Calculated properties

Q: What does r²SCAN give for an In atom (bonded to 6 O; 3.92 Å from the defect) at interstitial H (charge -1; as a hydroxyl; nearest metals Zn at 2.2 Å, Zn at 2.3 Å, In at 2.5 Å, In at 2.6 Å and In at 2.7 Å) in amorphous InGaZnO4 generated with a cooling rate of 270 K/ps (remark: such values missed their lab check, which had only other elements; a learned potential made the glass; metals trap two of the electrons, and in HSE06 such forms are almost never as stable as charge +1; includes a lasting rearrangement of the glass)?
A: The quadrupole coupling C_Q of ¹¹⁵In is -174 MHz and the field-gradient asymmetry η is 0.25.